First-principles data

crystal; system; functional; remark; lower limit of log10 of the uptake rate on W(110) over that on SiO2 (150 °C); upper limit of log10 of the uptake rate on W(110) over that on SiO2 (150 °C)
W(110) (clean) vs. a-SiO₂ (4.1 OH nm⁻²); "initial uptake of HfI4 after the inhibitor trimethoxy(propyl)silane (100 Pa; a full layer wherever it stays), p_precursor = 10 Pa"; transition-state theory on rev-vdW-DF2//r2SCAN+rVV10 (no better than guessing on published processes); "this method missed its lab check on sticking probabilities; first steps on ideal surfaces, not a film's selectivity; one patch of a glass that a learned potential made; the limits are for a further step that takes 1 s or no time; the reference surface relaxed to a lower form; the slab has a lower form; this approach missed its lab check on selectivity"; -7.7; -3.7